Task: estimate the GGA-PBEsol result for Ir1 Nb1 Pb1 (F-43m) (remark: without LO-TO splitting).
Answer: highest optical phonon frequency at Γ 182 1/cm